Simulation summary

When Ba2ZrTiO6 (Fm-3m, no. 225) (keeping the Pb2ZrTiO6 lattice) is calculated with r2SCAN, the mean distance to the nearest neighbour is 2.155 Å and the mean distance from the Ba site to its 12 nearest neighbours is 2.862 Å.

We ran PBEsol on Pt2Mo-type VNi2 (Immm) (-3% uniaxial strain along [010], other dimensions held) and found that its mean distance to the nearest neighbour is 2.454 Å, its shortest distance from Ni to its first shell of neighbours is 2.452 Å and its longest distance from Ni to its first shell of neighbours is 2.509 Å.

We ran PBEsol on MgSeO4 (Cmcm) (on the lattice of MgCrO4) and found that its mean distance to the nearest neighbour is 1.722 Å and its mean distance from the Se site to its 4 nearest neighbours is 1.664 Å.

We ran PBEsol on Sr2InTaO6 (I4/m, no. 87) (keeping the Sr2GaTaO6 lattice) and found that its mean distance to the nearest neighbour is 2.058 Å and its mean distance from the In site to its 6 nearest neighbours is 2.072 Å.

We ran PBE on Y4Ga3BN8 (Pm) (on the lattice of In4Ga3BN8) and found that its mean distance to the nearest neighbour is 1.920 Å and its mean distance from the Y site to its 4 nearest neighbours is 2.228 Å.

We ran PBEsol on W3Mo5 (C2/m, no. 12) (applied [001]–[010] shear of +6.75%) and found that its mean distance to the nearest neighbour is 2.669 Å, its shortest distance from W to its first shell of neighbours is 2.670 Å and its longest distance from W to its first shell of neighbours is 2.772 Å.

We ran PBE+D3(BJ) on In6Ga2Se5S3 (Pm, no. 6) ((001) plane strained biaxially by -2.4%, remaining dimensions unchanged) and found that its mean distance to the nearest neighbour is 2.497 Å, its shortest distance from In to its first shell of neighbours is 2.496 Å and its longest distance from In to its first shell of neighbours is 2.761 Å.

We ran PBE on HfTiSi2 (P2_1/m, no. 11) ((100) plane strained biaxially by +3%, remaining dimensions unchanged) and found that its mean distance to the nearest neighbour is 2.590 Å, its shortest distance from Si to its first shell of neighbours is 2.477 Å and its longest distance from Si to its first shell of neighbours is 2.893 Å.

When Ta2W2Mo (I4mm, no. 107) ((001) plane strained biaxially by +3%, remaining dimensions unchanged) is calculated with PBE, the mean distance to the nearest neighbour is 2.825 Å, the shortest distance from Ta to its first shell of neighbours is 2.844 Å and the longest distance from Ta to its first shell of neighbours is 3.319 Å.

We ran PBE on CdZn4S4Se (R3m) (+6.75% shear strain between [1-100] and [0001]) and found that its mean distance to the nearest neighbour is 2.396 Å, its shortest distance from Zn to its first shell of neighbours is 2.359 Å and its longest distance from Zn to its first shell of neighbours is 2.479 Å.

We ran PBEsol on Ag6GaSn (Pmm2, no. 25) ((001) plane strained biaxially by +3%, remaining dimensions unchanged) and found that its mean distance to the nearest neighbour is 2.896 Å, its shortest distance from Sn to its first shell of neighbours is 2.944 Å and its longest distance from Sn to its first shell of neighbours is 3.013 Å.

We ran PBEsol on GaBO2Se (Cc) (on the lattice of GaBO2Te) and found that its mean distance to the nearest neighbour is 1.726 Å and its mean distance from the Se site to its 2 nearest neighbours is 2.423 Å.

We ran PBEsol on Zr3SiO8 (Amm2, no. 38) (keeping the Zr3TiO8 lattice) and found that its mean distance to the nearest neighbour is 1.940 Å and its mean distance from the Si site to its 4 nearest neighbours is 1.856 Å.

We ran PBE on Pd2GeBi (Cm, no. 8) (ε = +1% along [100], all other strain components zero) and found that its mean distance to the nearest neighbour is 2.718 Å, its shortest distance from Ge to its first shell of neighbours is 2.634 Å and its longest distance from Ge to its first shell of neighbours is 2.958 Å.

We ran PBEsol on a sheet of SnSSe (-2% biaxial strain in its plane) and found that its mean distance to the nearest neighbour is 2.606 Å, its height between the outermost atoms is 3.114 Å, its shortest distance from S to its first shell of neighbours is 2.575 Å and its longest distance from S to its first shell of neighbours is 2.575 Å.

We ran PBE on PbFe2ZrO6 (R3, no. 146) (ε = +2% along [0001], all other strain components zero) and found that its mean distance to the nearest neighbour is 2.030 Å, its shortest distance from Fe to its first shell of neighbours is 1.928 Å and its longest distance from Fe to its first shell of neighbours is 2.193 Å.